Task: estimate the SevenNet-l3i5+D3(BJ) (machine-learned potential) result for Zn2TiSnO6 [R3, #146] (lattice parameters set to Zn2TiGeO6 values).
Answer: lowest optical phonon at the zone centre (negative if imaginary) 124.1 cm⁻¹

Q: What does vdW-DF-cx give for Cu2Si [Immm, #71]?
A: The formation energy is -0.04 eV per atom.

Q: What does HSE give for Pb2Sb2O4BrCl [Amm2]?
A: The calculated band gap is 2.84 eV.

Task: estimate the HSE result for MgGa2PbN4 [I-42m, #121] (lattice parameters set to MgGa2SnN4 values).
Answer: calculated band gap 1.82 eV

Q: What does GGA-PBEsol give for Sc4S3O5 [Cm]?
A: The volume is 15.9 Å³ per atom.

Q: What does SevenNet-l3i5 (machine-learned potential) give for CaGa2Bi2O7 [R32] (remark: without LO-TO splitting)?
A: The highest zone-center phonon frequency is 743 cm⁻¹.

Task: estimate the DD-RSH-CAM result for La3CuSnSe7 [P63, #173].
Answer: calculated smallest direct gap 2.660 eV

Task: estimate the r²SCAN result for TaNb3TiN5 [P3m1, #156].
Answer: resistivity at 300 K 55.7 μΩ cm

Task: estimate the GGA-PBEsol result for Ca2LaAgF8 [I4/mmm, #139].
Answer: shear modulus (Hill average) 30.04 GPa, Young's modulus (Hill average) 80.17 GPa, elastic constant C11 125.8 GPa, elastic constant C12 49.60 GPa and elastic constant C13 57.28 GPa

Task: estimate the HSE06+D3 result for BiSbTe2Br2 [Pm, #6].
Answer: volume 34.5 Å³ per atom

Q: What does GGA-PBEsol give for KTlSeS [Ima2] (remark: doubtful)?
A: The mean electronic relative permittivity is 6.961 and the long-wavelength refractive index (mean over directions) is 2.639.

Task: estimate the HSE result for β-Mg2V2O7 (+0.8% [100] uniaxial strain).
Answer: calculated smallest direct gap 4.322 eV

Task: estimate the r²SCAN result for Mg2VTaN4 [P2/m, #10].
Answer: net magnetic moment 0.23 μB per atom

Q: What does MGGAC give for Be2SnZn2Se5 [Imm2, #44]?
A: The hole mass (harmonic mean over directions) is 0.693 m_e.

Task: estimate the HISS result for Ga2AlB2N5 [Imm2, #44] (pressurized to 4 GPa).
Answer: calculated band gap 4.93 eV

Q: What does LDA+SOC give for NaLiTa2S4 [P-3m1]?
A: The mean electron effective mass is 0.49 electron masses.

Task: estimate the r²SCAN result for SnC7 [P-43m].
Answer: hole mass (harmonic mean over directions) 0.346 m_e and energy of mixing from C and Sn in the Fd-3m structure 1353 meV/atom

Task: estimate the r²SCAN+D3(BJ) result for TaPtSe3Te [Cm, #8] (-3.6% isotropic strain within the (100) plane).
Answer: volume 22.7 Å³ per atom

Task: estimate the rMS-RPBEl result for RbLiCdSeS [C2221, #20].
Answer: formation energy -1.03 eV per atom

Q: What does MACE-MPA-0 (machine-learned potential) give for Mn2B [I4/mcm, #140] (+2% biaxial strain parallel to (100), zero out-of-plane strain) (remark: without LO-TO splitting)?
A: The highest zone-center phonon frequency is 455 cm⁻¹.

Task: estimate the PBE0 result for Ca2MoSeO8 [I-4, #82] (remark: doubtful: it includes the strain energy of another functional's geometry).
Answer: energy of mixing from CaMoO4 and CaSeO4 in the I41/a structure -2.051 meV/atom

Q: What does GGA-PBEsol give for Y2Co2CSi2 [C2/m, #12] (pressurized to 1.5 GPa)?
A: The density of states within about 0.2 eV of the Fermi level is 0.610 states/eV per atom.

Task: estimate the rVV10 result for Hf2SnS4TeSe [Cm, #8].
Answer: volume 26.0 Å³ per atom

Task: estimate the GGA-PBEsol result for CsGeSbI6 [P312].
Answer: elastic constant C33 10.21 GPa, elastic constant C44 3.94 GPa, Poisson's ratio (Hill average) 0.344, longitudinal speed of sound in a polycrystal 1.872 km/s, transverse speed of sound in a polycrystal 0.913 km/s and elastic Debye temperature 83.78 K

Q: What does rVV10 give for BaPbI [R-3m] (+1% uniaxial strain along [11-20])?
A: The calculated band gap is 0.00 eV.

Task: estimate the N12 result for Cu2InGaSe4 [I-42m, #121].
Answer: formation energy -0.42 eV per atom

Q: What does PBEsol+D3(BJ) give for SrAlF6 [Fm-3m, #225] (+3.6% biaxial strain parallel to (001), zero out-of-plane strain)?
A: The density of states within about 0.2 eV of the Fermi level is 1.727 states/eV per atom, the energy relative to the unstrained cell is 16.48 meV/atom and the mean in-plane stress, positive in tension is 3.900 GPa.

Q: What does PET-MAD-S 1.6 (machine-learned potential) give for BaCaLi2P2 [P-3m1]?
A: The bulk modulus is 46 GPa.

Q: What does GGA-PBEsol give for LaYMo2N6 [Pm, #6] (-2.4% [001] uniaxial strain)?
A: The energy relative to the unstrained cell is 3.003 meV/atom and the uniaxial stress, positive in tension is -2.499 GPa.

Q: What does r²SCAN give for WMo2Cr [F-43m, #216] (-2.25% isotropic strain within the (001) plane) (remark: without LO-TO splitting)?
A: The highest zone-center phonon frequency is 288 cm⁻¹.

Task: estimate the GGA-PBEsol result for cubic antiperovskite Ca3NBi (pressurized to 1 GPa).
Answer: lowest optical phonon at the zone centre (negative if imaginary) 99.86 cm⁻¹, mean lattice thermal conductivity at 300 K 5.289 W/(m K) and mean lattice thermal conductivity at 300 K with a single isotope of each element 5.362 W/(m K)

Task: estimate the HSE result for TiRh7 [Fm-3m, #225] (+1% isotropic strain within the (001) plane) (remark: without LO-TO splitting).
Answer: highest zone-center phonon frequency 257 cm⁻¹